compound; case; method; remark; result
aqueous cleavage of the Si-F bond of Si(SiH3)3-F (a cluster model of silicon after a halogen's etch) by water (helped by NH4⁺); 3 further explicit waters, etchant at 1 mol/L, direct path with no adduct; ωB97M-V/SMD//B3LYP-D4; this method missed its lab check; "Gibbs free energy of association of the separated reactants into the reactant complex at 25 °C 25.1 kJ/mol; Gibbs free energy of the transition state (Si–O formation, Si–F cleavage, 4 H transfers) relative to the separated reactants at 25 °C 80.1 kJ/mol; ΔG of the product complex vs. separated reactants (25 °C) 40.5 kJ/mol"
the aqueous cleavage of the Si-Si bond of Si(SiH3)2(OH)-SiH3 (a cluster model of silicon) by OH⁻ with N(CH3)4⁺; 3 further explicit waters, etchant at 1 mol/L, its parts already together, associative path; ωB97M-V/SMD//B3LYP-D4; this method missed its lab check; "Gibbs free energy of association of the separated reactants into the reactant complex at 25 °C -21.9 kJ/mol; G(TS1) − G(separated reactants) for Si–O formation at 25 °C 28.7 kJ/mol; Gibbs free energy of the first intermediate (adduct) relative to the separated reactants at 25 °C 1.6 kJ/mol; Gibbs energy change from the separated reactants to transition state 2 (Si–Si bond scission) at 25 °C 10.6 kJ/mol; ΔG of the second intermediate vs. separated reactants (bond broken, new group bound to the center, 25 °C) -10.0 kJ/mol; Gibbs free energy change at 25 °C from the isolated reactants to the third transition state (transfer of hydrogen) -6.6 kJ/mol"
the aqueous cleavage of the Si-Si bond of SiF-Si under the dimer of a nine-atom cage cut from Si(100) and capped with H (a cluster model of silicon) by OH⁻; 3 further explicit waters, etchant at 1 mol/L, associative path; ωB97M-V/SMD//B3LYP-D4; this method missed its lab check; "Gibbs free energy of association of the separated reactants into the reactant complex at 25 °C 34.0 kJ/mol; first transition-state free energy with respect to infinitely separated reactants (silicon–oxygen bond formation and hydrogen transfer, 25 °C) 38.2 kJ/mol; Gibbs free energy of the first intermediate (adduct) relative to the separated reactants at 25 °C -27.2 kJ/mol; Gibbs energy change from the separated reactants to transition state 2 (Si–Si bond scission) at 25 °C -5.3 kJ/mol; ΔG of the second intermediate vs. separated reactants (bond broken, new group bound to the center, 25 °C) -15.8 kJ/mol; Gibbs free energy change at 25 °C from the isolated reactants to the third transition state (transfer of hydrogen) -4.3 kJ/mol"
Ti–N bond breaking by HF(aq) aided by H₃O⁺(aq) at an oxidized titanium nitride surface (cluster model: Ti(OH)₃-NH₂); 3 further explicit waters, etchant at 1 mol/L, its parts already together, a path on which the metal first binds the new group; r2SCAN-D4/SMD//B3LYP-D4; "this method missed its lab check; includes the metal's uptake of water; the metal may hold too few waters"; "Gibbs free energy of association of the separated reactants into the reactant complex at 25 °C -48.5 kJ/mol; first transition-state Gibbs energy referenced to infinitely separated reactants (titanium–fluorine bond formation and 2 hydrogen transfers, 25 °C) -35.8 kJ/mol; ΔG(separated reactants → intermediate) at 25 °C, with the bond still intact and a new ligand other than water on the metal -82.1 kJ/mol; G_rel of transition state 2 (H transfer and Ti–N bond rupture, 25 °C, zero at the isolated reactants) -42.2 kJ/mol; ΔG of the product complex vs. separated reactants (25 °C) -82.1 kJ/mol"
the aqueous cleavage of the Si-Si bond of Si(SiH3)2F-SiH3 (a cluster model of silicon) by F⁻; 3 further explicit waters, etchant at 1 mol/L, associative path; r2SCAN-D4/SMD//B3LYP-D4; this method missed its lab check; "Gibbs free energy of association of the separated reactants into the reactant complex at 25 °C 30.1 kJ/mol; Gibbs free energy of the first intermediate (adduct) relative to the separated reactants at 25 °C 9.6 kJ/mol; ΔG of the second intermediate vs. separated reactants (bond broken, new group bound to the center, 25 °C) 69.3 kJ/mol; ΔG(TS3) vs. separated reactants (Si–O formation, H transfer, 25 °C) 71.7 kJ/mol; ΔG of the product complex vs. separated reactants (25 °C) -76.0 kJ/mol"
reaction of Si(OH)₂F-H with F⁻ in water that breaks the Si–H bond; 3 further explicit waters, etchant at 1 mol/L, associative path; ωB97M-V/SMD//B3LYP-D4; this method missed its lab check; "Gibbs free energy of association of the separated reactants into the reactant complex at 25 °C 11.1 kJ/mol; G(TS1) − G(separated reactants) for Si–F formation at 25 °C 16.3 kJ/mol; Gibbs free energy of the first intermediate (adduct) relative to the separated reactants at 25 °C -0.5 kJ/mol; ΔG‡(TS2) with respect to the separated reactants for Si–H bond scission at 25 °C 75.2 kJ/mol; ΔG of the second intermediate vs. separated reactants (bond broken, new group bound to the center, 25 °C) 61.8 kJ/mol; G_rel of the 3rd TS (2 H transfers, T = 25 °C, separated reactants as reference) 64.1 kJ/mol"
Ge–N bond breaking by HF(aq) aided by H₃O⁺(aq) at an oxidized germanium nitride surface (cluster model: Ge(OH)₃-NHGe(OH)₃); 3 further explicit waters, etchant at 1 mol/L, its parts already together, associative path; LC-ωPBE-D3(BJ)/SMD//B3LYP-D4; this method missed its lab check; "Gibbs free energy of association of the separated reactants into the reactant complex at 25 °C 13.8 kJ/mol; G(TS1) − G(separated reactants) for Ge–F formation at 25 °C 20.3 kJ/mol; free energy ΔG of the reaction intermediate referenced to infinitely separated reactants (adduct, 25 °C) -26.5 kJ/mol; ΔG‡(TS2) with respect to the separated reactants for Ge–N bond scission at 25 °C 10.5 kJ/mol; ΔG of the product complex vs. separated reactants (25 °C) -37.2 kJ/mol"
reaction of the OH⁻ anion with Ga(OH)₂(H₂O)–SbH₂ (model compound for GaSb) that cleaves the Ga–Sb linkage in water; 3 further explicit waters, etchant at 1 mol/L, hydrolysis; PBE0-D3(BJ)/SMD//B3LYP-D4; "this method missed its lab check; includes the metal's uptake of water; the metal may hold too few waters"; "Gibbs free energy of association of the separated reactants into the reactant complex at 25 °C -49.2 kJ/mol; Gibbs energy at 25 °C of transition state 1 (Ga–O formation with Ga–Sb scission) with respect to the infinitely separated reactants 26.2 kJ/mol; Gibbs energy of the intermediate relative to the separated reactants (with the bond broken and no new group other than water on the metal, 25 °C) 13.1 kJ/mol; relative Gibbs energy of TS2 (hydrogen transfer, 25 °C, separated reactants as zero) 23.6 kJ/mol; ΔG of the product complex vs. separated reactants (25 °C) -34.5 kJ/mol"
aqueous-phase H₃PO₄ attack cleaving the Ti–N linkage of the Ti(OH)₃-NH₂ cluster representing an oxidized titanium nitride surface; 3 further explicit waters, etchant at 1 mol/L, a path on which the metal first binds the new group; ωB97M-V/SMD//B3LYP-D4; "this method missed its lab check; includes the metal's uptake of water; the metal may hold too few waters"; "Gibbs free energy of association of the separated reactants into the reactant complex at 25 °C -20.3 kJ/mol; G(TS1) − G(separated reactants) for Ti–O formation at 25 °C -13.5 kJ/mol; Gibbs energy change at 25 °C from the separated reactants to the first intermediate (bond uncleaved, metal bearing a new group other than water) -51.3 kJ/mol; ΔG(separated reactants → transition state 2) for forming the Ti–O bond at 25 °C -20.2 kJ/mol; free energy of intermediate 2, with the bond unbroken and a new non-aqua ligand on the metal centre, relative to the isolated reactants at 25 °C -51.8 kJ/mol; ΔG(isolated reactants → TS3) at 25 °C with Ti-N bond breaking and H transfer in TS3 -13.0 kJ/mol"
aqueous oxidation of the Si-H bond of Si(OSiH3)3-H (a cluster model of silicon's native oxide) by peracetic acid with HF; 3 further explicit waters, etchant at 1 mol/L, its parts already together, multistep oxidation; ωB97M-V/SMD//B3LYP-D4; this method missed its lab check; "Gibbs free energy of association of the separated reactants into the reactant complex at 25 °C 32.5 kJ/mol; free energy ΔG of the reaction intermediate referenced to infinitely separated reactants (adduct, 25 °C) 76.7 kJ/mol; Gibbs energy of the second transition state relative to the separated reactants (H-O forms, Si-H breaks, O-O breaks and 2 H transfers, 25 °C) 114.9 kJ/mol; ΔG of the product complex vs. separated reactants (25 °C) -425.7 kJ/mol"
the aqueous cleavage of the Ge-O bond of Ge(OH)3-OGe(OH)3 (a cluster model of GeO2) by H2O2 (keeping its O-O bond); 3 further explicit waters, etchant at 1 mol/L, associative path; LC-ωPBE-D3(BJ)/SMD//B3LYP-D4; this method missed its lab check; "Gibbs free energy of association of the separated reactants into the reactant complex at 25 °C 14.4 kJ/mol; Gibbs free energy of the first intermediate (adduct) relative to the separated reactants at 25 °C 52.9 kJ/mol; relative free energy at 25 °C of the adduct formed as the second intermediate, with the sum of the isolated reactants set to zero 48.9 kJ/mol; ΔG(separated reactants → Ge-O cleavage TS3) at 25 °C 53.9 kJ/mol; ΔG of the product complex vs. separated reactants (25 °C) 40.3 kJ/mol"
HF-induced Ge–H bond breaking in the SiGe model cluster Ge(SiH₃)(OH)₂–H in water; 3 further explicit waters, etchant at 1 mol/L, direct path with no adduct; ωB97M-V/SMD//B3LYP-D4; this method missed its lab check; "Gibbs free energy of association of the separated reactants into the reactant complex at 25 °C 17.7 kJ/mol; ΔG‡ vs. separated reactants (Ge–F formation, Ge–H cleavage, H transfer, 25 °C) 115.5 kJ/mol; ΔG of the product complex vs. separated reactants (25 °C) -16.7 kJ/mol"
the aqueous cleavage of the Si-N bond of Si(OSiH3)2(OH)-NHSiH3 (a cluster model of silicon oxynitride) by water (helped by H3PO4); 3 further explicit waters, etchant at 1 mol/L, associative path; r2SCAN-D4/SMD//B3LYP-D4; this method missed its lab check; "Gibbs free energy of association of the separated reactants into the reactant complex at 25 °C 32.3 kJ/mol; G(TS1) − G(separated reactants) for Si–O formation at 25 °C 58.3 kJ/mol; Gibbs free energy of the first intermediate (adduct) relative to the separated reactants at 25 °C 31.1 kJ/mol; relative free energy at 25 °C of the adduct formed as the second intermediate, with the sum of the isolated reactants set to zero 24.9 kJ/mol; ΔG of the product complex vs. separated reactants (25 °C) -32.2 kJ/mol"
aqueous cleavage of the Si-N bond of Si(OH)2-NH in the ring Si(OH)2NH(SiH2NH)3 (a cluster model of silicon nitride) by HF with H3O⁺; 3 further explicit waters, etchant at 1 mol/L, its parts already together, associative path; LC-ωPBE-D3(BJ)/SMD//B3LYP-D4; this method missed its lab check; "Gibbs free energy of association of the separated reactants into the reactant complex at 25 °C 8.9 kJ/mol; first transition-state free energy with respect to infinitely separated reactants (silicon–fluorine bond formation and hydrogen transfer, 25 °C) 27.7 kJ/mol; free energy ΔG of the reaction intermediate referenced to infinitely separated reactants (adduct, 25 °C) -11.2 kJ/mol; ΔG‡(TS2) with respect to the separated reactants for Si–N bond scission at 25 °C -0.8 kJ/mol; ΔG of the product complex vs. separated reactants (25 °C) -67.0 kJ/mol"
Sn–N bond cleavage in Sn(OH)₃-NHSn(OH)₃ (a cluster model of the oxidized tin nitride surface) by F⁻ in aqueous solution; 3 further explicit waters, etchant at 1 mol/L, a path on which the metal first binds the new group; LC-ωPBE-D3(BJ)/SMD//B3LYP-D4; "this method missed its lab check; includes the metal's uptake of water; the metal may hold too few waters; forms with a further bridge, which can be much lower, were left out"; "Gibbs free energy of association of the separated reactants into the reactant complex at 25 °C -78.9 kJ/mol; G(TS1) − G(separated reactants) for Sn–F formation at 25 °C -56.8 kJ/mol; ΔG(separated reactants → intermediate) at 25 °C, with the bond still intact and a new ligand other than water on the metal -116.4 kJ/mol; ΔG‡(TS2) with respect to the separated reactants for Sn–N bond scission at 25 °C -42.4 kJ/mol; ΔG of the product complex vs. separated reactants (25 °C) -110.5 kJ/mol"
the aqueous oxidation of the Si-Ge bond of SiH3-GeH3 (a cluster model of SiGe) by HO2⁻; 3 further explicit waters, etchant at 1 mol/L, multistep oxidation; r2SCAN-D4/SMD//B3LYP-D4; this method missed its lab check; "Gibbs free energy of association of the separated reactants into the reactant complex at 25 °C 18.8 kJ/mol; G(TS1) − G(separated reactants) for Si–O formation at 25 °C 33.9 kJ/mol; free energy ΔG of the reaction intermediate referenced to infinitely separated reactants (adduct, 25 °C) 12.3 kJ/mol; relative free energy ΔG of transition state 2 (Ge–O formation with rupture of Si–Ge and O–O) at 25 °C with the separated reactants taken as zero 18.1 kJ/mol; ΔG of the product complex vs. separated reactants (25 °C) -417.2 kJ/mol"